DFT results

## Sr$_{3}$CaZn$_{4}$O$_{8}$ in Pm
rigid-ion Morse (force field) results
bulk modulus: 93 GPa